| Crystal | Space group | Case | Theory | Remark | Result |
|---|---|---|---|---|---|
| isolated Mo adatom at the A-type step (square microfacet) of Cu(111) | - | - | r2SCAN+rVV10 | the adatom is metastable, as it's lower once it enters or rearranges the surface | first-neighbor distance to Cu at the foot of the step 2.58 Å; adatom Bader charge at the step's foot 0.46 e; Hirshfeld local magnetic moment magnitude at the bottom of the step 3.64 μ_B |
| the gas-phase dissociative electron attachment e⁻ + Al(GeH3)Cl2 → Al(GeH3)Cl⁻ + Cl | - | - | ωB97M-V//ωB97X-D3(BJ) | not checked against measurements | thermochemical onset at 0 K 2.94 eV |
| the reaction Ir(Me-amd)(CO)2* → Ir(CH3NC(CH2)NCH3)(CO)2* + H* on Si-terminated IrSi(011) (axes b < a < c) | - | Me-amd: N,N'-dimethylacetamidinate | rev-vdW-DF2 | this method puts whole depositions too far uphill | energy change of the surface reaction, each species adsorbed on its own 0.12 eV |
| GeSi$_3$ | P$\bar{4}$m2 | Ir-on-Si substitution (IrSi), an ordered alloy, on the 1c site with 4 Si neighbours at a mean 2.36 Å | DD-RSH-CAM | spin-orbit coupling matters here, and is left out; less sure for a partly filled d or f shell; a charge may not be stable; this method missed its lab check | (1+/0) level relative to the valence band maximum 0.46 eV; (1+/0) level's depth below the conduction band minimum 0.43 eV; (0/1-) level relative to the valence band maximum 0.69 eV; (0/1-) level's depth below the conduction band minimum 0.21 eV |
| transition state in the aqueous oxidation of the Si-Si bond of SiH-Si at a corner of a ten-atom cage cut from silicon and capped with H, as on a (111) face (a cluster model of silicon) by peracetic acid | - | 3 further explicit waters, etchant at 1 mol/L, one-step oxidation; at this point: 2 Si-O bonds form, Si-Si breaks, O-O breaks and H transfer | B3LYP-D4/C-PCM | - | Si-Si bond distance (bond to the leaving group) 2.457 Å; imag. freq. (abs. value) 508 1/cm; forming Si–O bond distance 2.549 Å; bond angle between the attacking and departing groups 43 degrees |
| bixbyite indium oxide | - | Zn interstitial defect (Zn$_\text{i}$) | HSE06 | - | shortest Zn–O separation, defect charge +2 2.10 Å |
| aqueous cleavage of the Si-O bond of Si(OH)-O at a corner of the prism Si6O9, on the edge between its two triangles, whose other corners bear H (a cluster model of SiO2) by water | - | 3 further explicit waters, in pure water, associative path | PBE0-D3(BJ)/SMD//B3LYP-D4 | this method missed its lab check | Gibbs free energy of activation ΔG‡ at 25 °C for the greatest climb from the reactants or any previously reached minimum 94.1 kJ mol⁻¹; log10 of the per-bond transition state theory rate in s⁻¹ at 25 °C in pure H2O -3.7 |
| CrOF$_4$⁻(g) → CrF$_4$(g) + O⁻(g) | - | - | ωB97M-V//ωB97X-D3(BJ) | not checked against measurements; far from the other functionals; the double hybrid and the other functionals disagree | dissociation energy D_0 5.35 eV |
| otherwise clean silicon (001)-(2×1) surface | - | reaction Cl* + H* → HCl(g) (recombinative desorption) at the two atoms of one dimer (Si-Cl and Sn-H), 2.36 nm² cell | rev-vdW-DF2//r2SCAN+rVV10 | not checked against measurements | energy of reaction to the separated products 1.79 eV; reaction energy to the adsorbed products, before desorption 1.47 eV; energy needed to release the adsorbed product into the gas phase 0.31 eV |
| amorphous multicomponent oxide with In, Ga and Zn cations in a mole ratio of 2:1:2 | - | O atom (bonded to 2 In and 1 Zn; 3.91 Å from the defect) at an O vacancy (charge 0; the missing O was bonded to 1 In, 1 Ga and 1 Zn; nearest metals Zn at 1.7 Å, In at 1.8 Å, Ga at 2.4 Å, Zn at 2.9 Å and In at 3.2 Å) | r2SCAN | not checked against measurements; a learned potential made the glass; with the core hole its sign may differ | initial-state chemical shift of the O 1s binding energy from its mean in the defect-free film -0.27 eV; change in the atom's initial-state O 1s binding energy on introducing the defect -0.02 eV |
| amorphous multicomponent oxide with In, Ga and Zn cations in a mole ratio of 5:1:3 | - | H atom (neighbours In at 1.89 Å (which has 5 O), In at 1.93 Å (5 O), In at 2.31 Å (5 O); nearest O at 2.53 and 2.57 Å) at an O vacancy holding one H (charge +1; as H on metal; the missing O was bonded to 3 In and 1 Zn; nearest metals Zn at 1.6 Å, In at 2.1 Å, In at 2.6 Å, Zn at 3.0 Å and In at 3.0 Å) | LAK on r2SCAN geometries | such values missed their lab check, which had only other elements; a learned potential made the glass | ²H QCC (C_Q) 0.040 MHz; EFG tensor asymmetry 0.52 |
| rammelsbergite (NiAs2) | Pnnm | r2SCAN structure, axes c < a < b | r2SCAN | - | ⟨v$_F$⟩ 5.65 ×10⁵ m/s |
| Cu adatom on Al/Cu-terminated D513 Cu2Al3(11-20) | - | ideal cut | PBEsol + transition-state theory with r2SCAN vibrations | the same calculation in r2SCAN missed its lab check on pure metals' adatoms; this ideal face wouldn't be stable in equilibrium; the path runs obliquely to this direction | log10 of the single-defect diffusivity in the [001] direction in cm² s⁻¹ at 300 °C -16.5 |
| a free-standing (010) film of 6 cation layers cut from polar orthorhombic (Pca21) HfO2 | - | polar axis c, 2×1 cell, bare | r2SCAN on r2SCAN+rVV10 geometries | not checked against measurements | surface formation energy (mean of both faces) 1.90 J m⁻²; ΔE vs. bulk monoclinic (P21/c) 582.6 meV per cation; parent bulk phase energy with the monoclinic (P21/c) bulk set to zero 61.7 meV per cation; absolute difference in E$_{vac}$ between the top and bottom surfaces 0.03 eV |
| the gas-phase dissociative ionization e⁻ + IrCp(C2Me2)(CO) → Ir(C2Me2)(CO) + Cp⁺ + 2 e⁻ | - | C2Me2: 2-butyne | B2GP-PLYP-D3(BJ)//ωB97X-D3(BJ) | not checked against measurements | thermochemical onset at 0 K 12.24 eV |
| cubic rocksalt (B1) AlN with 50% erbium substitution on the cation sublattice | - | stress-free, one quasi-random Al24Er24N48 cell | PBEsol | not checked against measurements | unit-cell edge length a 4.532 Å |
| isolated Ni adatom at the A-type step (square microfacet) of Co(0001) | - | - | transition-state theory on r2SCAN+rVV10 with RPBE's prefactor | this method missed its lab check on barriers | per-path rate constant for adatom hopping on the terrace at 25 °C 8.8e+10 s⁻¹ |
| Mn–Sb pair (neutral atoms, isolated) | - | lowest electronic state found, positive if the Sb end is positive | scalar-relativistic r2SCAN | - | μ at 0.3 Å separation 2.00 D; μ at 0.35 Å separation 2.04 D; μ at 0.4 Å separation 0.97 D; μ at 0.45 Å separation -0.87 D; μ at 0.5 Å separation -0.84 D; μ at 0.6 Å separation -0.62 D |
| amorphous Ga-Zn oxide (Ga:Zn = 2:1) | - | O atom (bonded to 2 Ga and 1 Zn; 2.74 Å from the defect) at interstitial H (charge -1; as H on metal; nearest metals Ga at 1.6 Å, Ga at 2.1 Å, Ga at 2.9 Å, Zn at 3.1 Å and Zn at 3.2 Å) | r2SCAN | such values missed their lab check; a learned potential made the glass; usually not the lowest form at this charge; includes a lasting rearrangement of the glass; the sign means little, as η is near 1 | C_Q (e²qQ/h) of ¹⁷O -5.19 MHz; EFG tensor asymmetry 0.96 |
| the aqueous reaction SiF2(SiH3)2 + S(O)2(OH)(OOH) → SiF2(SiH3)(OSiH3) + H2SO4 | - | undissociated molecules at 1 mol/L in pure water, no explicit solvent | r2SCAN-D4/SMD//B3LYP-D4 | checked against only a few measurements | change in Gibbs energy on reaction at 25 °C -553.6 kJ mol⁻¹ |
| SiF* + H* → HF* + Si* on tetragonal MoSi$_2$ (112), Si-terminated surface | - | - | harmonic transition-state theory on rev-vdW-DF2 | this method missed its lab check on barriers | 300 °C reverse rate constant per site at unit coverages, log10(k/s⁻¹) 6.3 |
| NiAl | Pm-3m | Cu on Al's site | PBEsol + defect scattering theory | not checked against measurements | residual resistivity per atomic percent in the dilute limit 1.43 μΩ cm per at.% |
| bare NiSi(010), in the setting Pnma, whose b is the shortest axis | - | Cl atom (in Cl2Ga; bonded to Ga) of reacted GaCl3 (split into Cl2Ga (on Ni and Si) and Cl (on Si)), coverage 0.89 per nm² | PBEsol ΔSCF on r2SCAN+rVV10 geometries | its lab check passed, but had no case like this; the thin slab distorts; the surface is metastable, as it has a lower form; other products may be lower | binding energy E$_b$ of the chlorine 2p3/2 level with respect to the Fermi energy after calibration to one experimental line 197.86 eV |
| ZrSi$_2$ (zirconium disilicide) | Cmcm | Ni substituting for Zr in an off-center position | PBEsol | not checked against measurements | E$_f$ − E$_f$,min for Ni sites, Zr-rich limit bounded by zero native defect formation energy 4.09 eV; E$_f$ − E$_f$,min for Ni sites, Si-rich limit bounded by zero native defect formation energy 0.00 eV; formation energy relative to the most stable Ni site, at the midpoint of the chemical potential range 1.35 eV |
| amorphous In-Ga-Zn oxide (In:Ga:Zn = 3:2:1) | - | In atom (bonded to 5 O; to 6 O without the defect; 2.38 Å from the defect) at an O vacancy (charge +2; the missing O was bonded to 4 In; nearest metals In at 2.4 Å, In at 2.6 Å, In at 2.6 Å, In at 2.7 Å and Ga at 3.8 Å) | LAK on r2SCAN geometries | such values missed their lab check, which had only other elements; a learned potential made the glass | quadrupole coupling constant C_Q of ¹¹⁵In 248 MHz |
| LaNiSb | P63/mmc | r2SCAN structure | LAK + Boltzmann transport with a constant relaxation time | the same calculation in r2SCAN missed its lab check on Hall coefficients for a constant mean free path; the mean Hall coefficient's sign depends on the scattering that is assumed; so anisotropic that a polycrystal's value can lie far from the mean | ordinary R$_H$ (B ∥ a, B → 0, 295 K) 12.1 ×10⁻¹⁰ m³/C; weak-field ordinary Hall constant at 295 K for a c-axis field (positive if hole-like) 18.0 ×10⁻¹⁰ m³/C; ordinary ⟨R$_H$⟩ (295 K, B → 0, orientation average) 14.1 ×10⁻¹⁰ m³/C |
| amorphous silicon oxycarbide with 9% C and no H (modelled as Si42C10O64) | - | one Ar atom | r2SCAN on r2SCAN+rVV10 geometries | not checked against measurements; the glass is a bond-switching model; in some cells the top is approximate, as no saddle converged | median of E$_{TS}$ − E$_{gas}$ for permeation over 5 cells (TS: highest point of the easiest path through the glass, gas: free-gas reference state) 1.12 eV; median E$_a$ for diffusion (highest transition state on the easiest route through the glass vs. the most stable site, n = 5 cells) 1.21 eV |
| a free-standing (100) film of 4 cation layers cut from polar orthorhombic (Pca21) Hf0.5Zr0.5O2 | - | polar axis c, Hf and Zr in alternate planes, bare | r2SCAN+rVV10 | not checked against measurements; it may have no barrier to the lower form; only metastable | average bond length of 2-fold coordinated O at the negative polar surface 2.02 Å; mean atoms-in-molecules (AIM) charge per O atom bonded to 2 cations at the negative (P−) polar face -1.27 e; average bond length of 3-fold coordinated O at the negative polar surface 2.09 Å; mean atoms-in-molecules (AIM) charge per O atom bonded to 3 cations at the negative (P−) polar face -1.31 e; average bond length of 4-fold coordinated O at the negative polar surface 2.23 Å; mean atoms-in-molecules (AIM) charge per O atom bonded to 4 cations at the negative (P−) polar face -1.34 e |
| [RhCl(CO)$_2$]2/Al(CH$_3$)$_2$Cl/H$_2$ thermal ALD process for RhAl on Al/Rh-terminated RhAl(110) | - | doses: 10 Pa for 2 s then 100 Pa for 10 s then 100 Pa for 10 s, with 5 s purges | a mean-field microkinetic model on RPBE//rev-vdW-DF2 (worse than guessing on published processes) | this model missed its lab check; growth from the precursor alone may be false; the model has no sink for the precursor's carbon, so any that stays limits growth; self-limited growth, off the film's composition, with solid C favoured | net Al loading per cycle at T = 100 °C 0.00 atoms/nm²; net Rh loading per cycle at T = 100 °C 12 atoms/nm² |
| Ge | Fd-3m | P on Ge's site at the intrinsic stacking fault on (111), charge 0, with its carrier, as in a heavily doped crystal, relative to its site in the bulk | HSE06 on r2SCAN geometries (VASP) | not checked against measurements; the cell has little or no gap | segregation energy in a hexagonally stacked layer 0.4 Å from the fault centre -0.043 eV; segregation energy in a hexagonally stacked layer 2.9 Å from the fault centre -0.022 eV |
| 3C-silicon carbide | - | Ru-on-Si substitution (RuSi), neutral | r2SCAN | - | diagonal element of the isotropic on-site force-constant matrix of Ru 20.1 eV/Å² |
| aqueous Ge–Ge bond scission in the Ge model cluster Ge(OH)$_3$–GeH$_3$ by HF | - | 3 further explicit waters, etchant at 1 mol/L, associative path | ωB97M-V/SMD//B3LYP-D4 | this method missed its lab check | electronic energy of the pre-reaction complex with respect to the separated reactants -33.8 kJ mol⁻¹; electronic energy of the first transition structure (Ge–F formation accompanied by H transfer) measured from the reactants at infinite separation -15.0 kJ mol⁻¹; electronic energy of the first intermediate (adduct) relative to the separated reactants -20.4 kJ mol⁻¹; second-transition-state electronic energy ΔE measured from the isolated reactants (Ge–Ge bond scission) 98.4 kJ mol⁻¹; electronic energy of the second intermediate (bond cleaved, new group on the central atom) relative to the separated reactants 93.5 kJ mol⁻¹; electronic energy of the third transition state (hydrogen transfer) with respect to the separated reactants 96.0 kJ mol⁻¹ |